Relaxed structures from a DFT study of Nb at the coincidence interface of Cu(111) with bcc Ta(110)

They can include metastable forms and reference structures, such as a clean host or a free molecule. Learned potentials proposed many of the starting structures, and made any amorphous part.

A periodic cell (Cu97NbTa40), relaxed in r2SCAN with the first 24 atoms held:
138
Lattice="7.5846 4.379 0 -2.5282 8.7579 0 0.9129 1.7468 23.9855" pbc="T T T"
Ta 0.338 3.872 20.048
Ta 3.619 4.77 20.002
Ta 6.896 5.652 20.015
Ta 4.634 7.392 20.05
Ta -0.975 8.268 20.037
Ta 0.043 10.903 19.997
Ta 3.338 11.817 20.033
Ta 1.357 6.507 20.109
Ta 2.33 9.189 20.098
Ta 5.619 10.016 20.083
Cu 1.108 2.26 22.237
Cu 2.27 4.449 22.222
Cu 5.094 4.63 22.236
Cu 1.385 11.192 22.22
Cu 3.554 6.615 22.31
Cu 6.22 6.824 22.319
Cu 0.084 9.008 22.298
Cu 5.026 13.202 22.303
Cu 4.904 8.844 22.408
Cu 3.815 10.988 22.425
Cu 6.289 11.154 22.401
Cu 7.389 9.021 22.455
Cu 1.112 6.769 22.619
Cu 2.482 8.844 22.604
Cu 2.825 2.068 0.333
Cu 0.269 2.021 0.403
Cu 4.084 4.226 0.392
Cu 6.608 4.213 0.387
Cu -0.951 8.65 0.372
Cu 2.825 10.791 0.41
Cu 5.372 10.818 0.449
Cu 1.536 4.185 0.493
Cu 2.822 6.356 0.546
Cu 5.328 6.396 0.501
Cu 1.547 8.629 0.501
Cu 4.095 8.57 0.5
Cu -1.01 4.217 0.591
Cu 0.266 6.439 0.602
Cu 1.59 1.305 2.455
Cu 0.301 3.46 2.549
Cu 2.855 3.48 2.478
Cu 5.378 3.478 2.47
Cu 4.094 5.644 2.547
Cu 6.64 5.659 2.49
Cu 2.801 7.844 2.547
Cu 4.09 10.032 2.498
Cu 1.569 10.062 2.501
Cu 5.377 12.247 2.476
Cu 1.549 5.644 2.584
Cu -0.992 5.661 2.601
Cu 5.332 7.831 2.588
Cu 0.286 7.872 2.57
Cu 0.343 0.543 4.529
Cu 1.614 2.742 4.537
Cu 5.387 4.915 4.544
Cu 4.123 11.459 4.521
Cu 4.129 2.738 4.55
Cu 0.292 4.9 4.636
Cu 2.84 4.911 4.603
Cu -0.967 7.098 4.63
Cu 1.549 7.088 4.628
Cu 4.058 7.096 4.604
Cu 6.631 7.099 4.587
Cu 0.315 9.304 4.584
Cu 2.83 9.279 4.58
Cu 5.34 9.269 4.643
Cu 4.142 12.879 6.54
Cu 0.377 2.004 6.564
Cu 4.141 4.186 6.617
Cu 5.342 6.37 6.597
Cu 2.87 10.697 6.596
Cu 0.362 10.752 6.612
Cu 1.59 4.178 6.657
Cu 0.3 6.333 6.713
Cu 2.815 6.341 6.71
Cu -0.943 8.544 6.665
Cu 1.577 8.51 6.656
Cu 4.08 8.515 6.718
Cu 6.63 8.518 6.708
Cu 5.37 10.691 6.695
Cu 1.629 9.901 8.642
Cu 2.856 12.099 8.593
Cu 2.872 3.466 8.657
Cu 4.093 5.629 8.746
Nb 6.678 5.601 8.66
Cu -0.86 10.02 8.665
Cu 5.401 12.101 8.731
Cu 0.388 3.459 8.751
Cu -0.921 5.575 8.808
Cu 1.591 5.612 8.842
Cu 0.336 7.755 8.758
Cu 5.378 7.841 8.798
Cu 4.105 9.951 8.797
Cu 2.853 7.759 8.865
Cu 1.582 11.366 10.55
Cu 5.442 4.671 10.699
Cu 0.257 9.294 10.703
Cu 1.713 2.749 10.812
Cu -0.996 7.105 10.847
Cu 5.434 13.581 10.815
Cu 0.33 4.768 10.939
Cu 3.044 4.935 10.92
Cu 6.784 6.952 10.874
Cu 5.433 9.291 10.933
Cu 4.024 11.312 10.873
Cu 1.479 6.954 10.986
Cu 4.316 7.088 10.959
Cu 2.699 9.131 10.969
Ta 0.905 1.767 13.134
Ta 5.248 5.346 13.13
Ta 0.721 8.741 13.142
Ta 1.731 11.413 13.073
Ta 4.979 12.269 13.148
Ta 1.908 4.378 13.173
Ta -0.315 6.15 13.185
Ta 2.95 7.009 13.202
Ta 6.233 7.958 13.212
Ta 3.97 9.642 13.19
Ta 3.595 4.808 15.428
Ta 6.887 5.703 15.425
Ta -0.955 8.315 15.43
Ta 0.067 10.937 15.392
Ta 3.337 11.833 15.419
Ta 0.317 3.944 15.466
Ta 1.325 6.568 15.485
Ta 4.595 7.439 15.481
Ta 2.331 9.198 15.47
Ta 5.61 10.074 15.475
Ta 0.955 1.724 17.725
Ta 1.962 4.359 17.746
Ta 5.241 5.23 17.729
Ta 1.699 11.358 17.721
Ta 4.995 12.237 17.746
Ta -0.315 6.099 17.802
Ta 2.96 6.992 17.793
Ta 6.254 7.855 17.774
Ta 0.693 8.729 17.771
Ta 3.972 9.617 17.793

A slab (Cu97NbTa40), relaxed in r2SCAN with the first 24 atoms held:
138
Lattice="7.5846 4.379 0 -2.5282 8.7579 0 0 0 34.55" pbc="T T F"
Ta 2.571 2.145 13.294
Ta 0.338 3.872 13.345
Ta 3.619 4.77 13.299
Ta 6.896 5.652 13.312
Ta 4.634 7.392 13.348
Ta -0.975 8.268 13.334
Ta 3.338 11.817 13.331
Ta 1.357 6.507 13.406
Ta 2.33 9.189 13.396
Ta 5.619 10.016 13.38
Cu 1.108 2.26 15.534
Cu 3.913 2.434 15.518
Cu 2.27 4.449 15.52
Cu 5.094 4.63 15.534
Cu 7.554 4.444 15.601
Cu 3.554 6.615 15.607
Cu 6.22 6.824 15.617
Cu 0.084 9.008 15.596
Cu -1.296 6.775 15.698
Cu 4.904 8.844 15.705
Cu 3.815 10.988 15.722
Cu -0.196 4.642 15.753
Cu 1.112 6.769 15.916
Cu 2.482 8.844 15.901
Ta 0.951 1.71 6.493
Ta 4.236 2.574 6.498
Ta 1.96 4.34 6.498
Ta 5.246 5.205 6.493
Ta -0.32 6.085 6.51
Ta 2.973 6.964 6.509
Ta 6.255 7.837 6.503
Ta 0.695 8.708 6.507
Ta 3.989 9.588 6.512
Ta 5.001 12.216 6.501
Ta 2.593 2.144 8.711
Ta 0.313 3.899 8.725
Ta 3.603 4.773 8.712
Ta 6.891 5.648 8.711
Ta 1.326 6.524 8.744
Ta 4.612 7.402 8.733
Ta -0.943 8.272 8.731
Ta 2.341 9.149 8.743
Ta 5.627 10.026 8.745
Ta 3.355 11.775 8.722
Ta 0.955 1.705 11.029
Ta 4.231 2.579 11.037
Ta 1.963 4.341 11.039
Ta 5.241 5.212 11.032
Ta -0.312 6.075 11.095
Ta 2.966 6.973 11.077
Ta 6.253 7.835 11.064
Ta 0.702 8.705 11.075
Ta 3.981 9.597 11.087
Ta 5.003 12.217 11.054
Cu 3.725 3.844 17.625
Cu -0.075 1.615 17.685
Cu 2.475 1.671 17.658
Cu 1.168 3.799 17.705
Cu 6.256 3.815 17.701
Cu 4.981 6 17.693
Cu -1.31 8.219 17.736
Cu 2.446 5.966 17.786
Cu 3.727 8.139 17.842
Cu 6.231 8.174 17.793
Cu 2.458 10.404 17.783
Cu 5.001 10.359 17.798
Cu -0.108 5.996 17.876
Cu 1.172 8.217 17.883
Cu 1.204 0.914 19.782
Cu -0.062 3.082 19.81
Cu 2.47 3.105 19.765
Cu 4.988 3.106 19.785
Cu 1.195 5.263 19.844
Cu 3.735 5.274 19.799
Cu 6.262 5.283 19.784
Cu 4.988 7.446 19.85
Cu 1.177 9.687 19.837
Cu 3.709 9.651 19.848
Cu 4.982 11.852 19.808
Cu -1.354 5.259 19.88
Cu 2.445 7.449 19.874
Cu -0.093 7.469 19.88
Cu 1.2 2.37 21.867
Cu 3.721 2.378 21.874
Cu -0.065 4.55 21.898
Cu 2.466 4.554 21.883
Cu 4.997 4.551 21.86
Cu 7.517 4.558 21.87
Cu -1.352 6.738 21.915
Cu 1.185 6.733 21.922
Cu 3.72 6.733 21.902
Cu 6.257 6.74 21.888
Cu -0.081 8.941 21.897
Cu 2.437 8.934 21.894
Cu 4.971 8.921 21.915
Cu 3.716 11.12 21.885
Cu 2.452 1.634 23.948
Cu 3.725 3.817 23.941
Cu 6.253 3.812 23.943
Cu 4.988 5.99 23.95
Cu -0.07 1.636 23.954
Cu 1.205 3.824 23.951
Cu -0.074 6.012 23.972
Cu 2.461 6.009 23.973
Cu -1.345 8.202 23.959
Cu 1.177 8.202 23.963
Cu 3.699 8.199 23.958
Cu 6.261 8.203 23.96
Cu 2.446 10.39 23.95
Cu 4.976 10.378 23.975
Cu 1.2 0.887 26.021
Cu -0.015 3.08 26.036
Cu 2.467 3.066 26.009
Cu 4.982 3.115 26.008
Cu 3.674 5.24 26.035
Cu 6.29 5.24 26.029
Cu -1.311 5.323 26.049
Cu 1.183 5.276 26.025
Cu -0.088 7.494 26.025
Cu 2.391 7.462 26.041
Cu 1.188 9.674 26.019
Cu 3.688 9.709 26.037
Cu 4.988 11.832 26.022
Nb 4.98 7.467 26.185
Cu 1.217 2.352 28.078
Cu 3.727 2.36 28.061
Cu -0.09 4.54 28.081
Cu 2.43 4.534 28.071
Cu 7.534 4.546 28.078
Cu 4.982 4.562 28.061
Cu 1.161 6.725 28.081
Cu -1.339 6.764 28.091
Cu -0.064 8.93 28.078
Cu 2.462 8.929 28.068
Cu 3.715 11.151 28.073
Cu 3.671 6.715 28.249
Cu 6.281 6.718 28.25
Cu 4.976 8.97 28.255

A slab (Cu97NbTa40, net moment 0.4 μB), relaxed in r2SCAN with the first 24 atoms held:
138
Lattice="7.5846 4.379 0 -2.5282 8.7579 0 0 0 34.55" pbc="T T F"
Ta 2.571 2.145 13.294
Ta 0.338 3.872 13.345
Ta 3.619 4.77 13.299
Ta 6.896 5.652 13.312
Ta 4.634 7.392 13.348
Ta -0.975 8.268 13.334
Ta 3.338 11.817 13.331
Ta 1.357 6.507 13.406
Ta 2.33 9.189 13.396
Ta 5.619 10.016 13.38
Cu 1.108 2.26 15.534
Cu 3.913 2.434 15.518
Cu 2.27 4.449 15.52
Cu 5.094 4.63 15.534
Cu 7.554 4.444 15.601
Cu 3.554 6.615 15.607
Cu 6.22 6.824 15.617
Cu 0.084 9.008 15.596
Cu -1.296 6.775 15.698
Cu 4.904 8.844 15.705
Cu 3.815 10.988 15.722
Cu -0.196 4.642 15.753
Cu 1.112 6.769 15.916
Cu 2.482 8.844 15.901
Ta 0.951 1.71 6.494
Ta 4.237 2.574 6.498
Ta 1.959 4.34 6.499
Ta 5.245 5.205 6.495
Ta -0.319 6.084 6.51
Ta 2.972 6.965 6.51
Ta 6.254 7.836 6.502
Ta 0.694 8.708 6.508
Ta 3.989 9.588 6.512
Ta 5.001 12.216 6.502
Ta 2.593 2.143 8.712
Ta 0.313 3.899 8.725
Ta 3.602 4.773 8.713
Ta 6.89 5.648 8.712
Ta 1.327 6.524 8.745
Ta 4.612 7.402 8.734
Ta -0.943 8.271 8.732
Ta 2.341 9.149 8.743
Ta 5.627 10.026 8.745
Ta 3.355 11.775 8.722
Ta 0.955 1.706 11.03
Ta 4.232 2.579 11.037
Ta 1.962 4.341 11.04
Ta 5.24 5.212 11.033
Ta -0.312 6.075 11.095
Ta 2.966 6.973 11.077
Ta 6.252 7.835 11.064
Ta 0.701 8.704 11.076
Ta 3.982 9.597 11.086
Ta 5.002 12.217 11.054
Cu 3.727 3.844 17.625
Cu -0.077 1.617 17.683
Cu 2.478 1.671 17.658
Cu 1.167 3.8 17.703
Cu 6.256 3.815 17.703
Cu 4.982 6.002 17.69
Cu -1.311 8.218 17.737
Cu 2.442 5.966 17.791
Cu 3.729 8.14 17.84
Cu 6.231 8.173 17.793
Cu 2.458 10.406 17.784
Cu 5 10.359 17.797
Cu -0.107 5.995 17.876
Cu 1.17 8.217 17.881
Cu 1.207 0.915 19.775
Cu -0.06 3.081 19.81
Cu 2.471 3.104 19.758
Cu 4.988 3.107 19.791
Cu 3.734 5.273 19.796
Cu 6.262 5.284 19.782
Cu 1.184 9.682 19.843
Cu 3.709 9.65 19.847
Cu 4.982 11.851 19.808
Cu -1.353 5.257 19.878
Cu 1.189 5.261 19.853
Cu 4.989 7.446 19.853
Cu -0.093 7.469 19.879
Cu 2.448 7.452 19.871
Cu 1.204 2.367 21.862
Cu 3.72 2.38 21.869
Cu -0.074 4.544 21.908
Cu 2.462 4.551 21.878
Cu 4.995 4.556 21.861
Cu 7.52 4.559 21.863
Cu -1.35 6.739 21.91
Cu 1.185 6.736 21.915
Cu 3.721 6.732 21.902
Cu 6.259 6.739 21.89
Cu -0.077 8.941 21.898
Cu 2.445 8.931 21.907
Cu 4.971 8.923 21.915
Cu 3.716 11.124 21.883
Cu -0.066 1.63 23.947
Cu 2.455 1.641 23.948
Cu 3.723 3.825 23.939
Cu 6.25 3.819 23.94
Cu 4.988 6.005 23.949
Cu 2.446 10.393 23.948
Cu 1.192 3.818 23.955
Cu -0.076 6.008 23.963
Cu 2.455 6.006 23.963
Cu -1.339 8.202 23.958
Cu 1.187 8.199 23.966
Cu 3.71 8.195 23.962
Cu 6.246 8.195 23.961
Cu 4.975 10.39 23.962
Cu 1.188 0.906 26.021
Cu -0.082 3.091 26.018
Cu 2.453 3.097 26.015
Cu 4.978 3.09 26.001
Cu -1.343 5.278 26.028
Cu 1.197 5.285 26.017
Cu 3.723 5.276 26.009
Cu 6.248 5.269 26.007
Cu -0.068 7.471 26.017
Cu 2.457 7.471 26.03
Cu 4.98 7.474 26.026
Cu 1.181 9.661 26.009
Cu 3.716 9.656 26.026
Cu 4.982 11.846 26.021
Cu 1.187 2.353 28.069
Cu 3.72 2.373 28.062
Cu -0.016 4.548 28.084
Cu 2.466 4.526 28.063
Cu 7.514 4.527 28.073
Cu 4.977 4.575 28.064
Cu 1.188 6.739 28.087
Cu 3.676 6.7 28.082
Cu 6.277 6.693 28.077
Cu -1.3 6.782 28.083
Cu 2.391 8.933 28.087
Cu -0.086 8.957 28.066
Cu 3.685 11.169 28.079
Nb 4.981 8.931 28.239

A slab (Cu98NbTa40, net moment 1.2 μB), relaxed in r2SCAN with the first 24 atoms held:
139
Lattice="7.5846 4.379 0 -2.5282 8.7579 0 0 0 34.55" pbc="T T F"
Ta 2.571 2.145 13.294
Ta 0.338 3.872 13.345
Ta 3.619 4.77 13.299
Ta 6.896 5.652 13.312
Ta 4.634 7.392 13.348
Ta -0.975 8.268 13.334
Ta 3.338 11.817 13.331
Ta 1.357 6.507 13.406
Ta 2.33 9.189 13.396
Ta 5.619 10.016 13.38
Cu 1.108 2.26 15.534
Cu 3.913 2.434 15.518
Cu 2.27 4.449 15.52
Cu 5.094 4.63 15.534
Cu 7.554 4.444 15.601
Cu 3.554 6.615 15.607
Cu 6.22 6.824 15.617
Cu 0.084 9.008 15.596
Cu -1.296 6.775 15.698
Cu 4.904 8.844 15.705
Cu 3.815 10.988 15.722
Cu -0.196 4.642 15.753
Cu 1.112 6.769 15.916
Cu 2.482 8.844 15.901
Nb 5.626 10.026 4.627
Ta 0.998 1.729 6.439
Ta 5.198 5.189 6.439
Ta 6.253 7.826 6.419
Ta 5.001 12.228 6.418
Ta 4.219 2.6 6.459
Ta 1.977 4.318 6.459
Ta 2.986 6.923 6.471
Ta 0.681 8.753 6.47
Ta -0.284 6.1 6.571
Ta 3.952 9.575 6.571
Ta 6.89 5.649 8.648
Ta 2.603 2.148 8.703
Ta 0.315 3.884 8.717
Ta 3.592 4.77 8.704
Ta 4.616 7.386 8.726
Ta -0.948 8.289 8.723
Ta 3.353 11.792 8.714
Ta 1.337 6.528 8.754
Ta 2.331 9.147 8.752
Ta 5.627 10.027 8.812
Ta 0.955 1.706 11.011
Ta 4.233 2.583 11.031
Ta 1.961 4.339 11.034
Ta 5.241 5.213 11.014
Ta -0.311 6.075 11.09
Ta 2.968 6.971 11.075
Ta 6.254 7.837 11.064
Ta 0.7 8.707 11.074
Ta 3.981 9.599 11.082
Ta 5 12.216 11.055
Cu 3.726 3.844 17.624
Cu -0.077 1.615 17.683
Cu 2.477 1.67 17.659
Cu 1.169 3.799 17.704
Cu 6.255 3.813 17.701
Cu 4.982 6.001 17.69
Cu -1.311 8.219 17.735
Cu 2.442 5.965 17.789
Cu 3.728 8.139 17.84
Cu 6.231 8.173 17.793
Cu 2.457 10.407 17.786
Cu 5 10.358 17.796
Cu -0.107 5.995 17.875
Cu 1.17 8.217 17.88
Cu 1.206 0.915 19.777
Cu -0.061 3.08 19.808
Cu 2.472 3.103 19.762
Cu 4.987 3.108 19.793
Cu 3.734 5.273 19.796
Cu 6.261 5.281 19.781
Cu 1.182 9.68 19.844
Cu 3.708 9.65 19.846
Cu 4.983 11.851 19.805
Cu -1.354 5.257 19.876
Cu 1.19 5.26 19.85
Cu 2.446 7.449 19.873
Cu 4.988 7.444 19.851
Cu -0.093 7.468 19.876
Cu 1.205 2.37 21.861
Cu 3.724 2.378 21.875
Cu -0.075 4.544 21.906
Cu 2.465 4.552 21.878
Cu 4.995 4.561 21.868
Cu 7.52 4.559 21.862
Cu -1.352 6.739 21.907
Cu 1.181 6.734 21.917
Cu 3.719 6.734 21.902
Cu 6.257 6.739 21.886
Cu -0.078 8.94 21.895
Cu 2.446 8.931 21.906
Cu 4.971 8.922 21.912
Cu 3.717 11.126 21.88
Cu -0.064 1.631 23.94
Cu 2.46 1.635 23.946
Cu 1.197 3.817 23.949
Cu 3.727 3.823 23.945
Cu 6.253 3.823 23.94
Cu -0.081 6.004 23.968
Cu 2.454 6.003 23.96
Cu 4.988 6.007 23.953
Cu -1.339 8.2 23.954
Cu 1.185 8.197 23.965
Cu 3.712 8.192 23.966
Cu 6.245 8.193 23.962
Cu 2.454 10.391 23.952
Cu 4.975 10.385 23.962
Cu 1.192 0.904 26.007
Cu -0.072 3.091 26.009
Cu 2.458 3.094 26.008
Cu 4.985 3.094 26.007
Cu -1.343 5.279 26.021
Cu 1.188 5.28 26.017
Cu 3.72 5.282 26.013
Cu 6.251 5.282 26.005
Cu -0.078 7.47 26.02
Cu 2.449 7.468 26.02
Cu 4.98 7.469 26.018
Cu 1.189 9.662 26.014
Cu 3.713 9.659 26.017
Cu 4.98 11.85 26.012
Cu 1.191 2.366 28.049
Cu 4.983 4.556 28.05
Cu 3.719 2.367 28.051
Cu -0.076 4.554 28.057
Cu 2.454 4.555 28.054
Cu 7.511 4.556 28.05
Cu -1.341 6.744 28.06
Cu 1.186 6.743 28.062
Cu 3.716 6.743 28.059
Cu 6.246 6.744 28.052
Cu -0.075 8.934 28.056
Cu 2.451 8.934 28.06
Cu 4.979 8.933 28.061
Cu 3.717 11.124 28.055
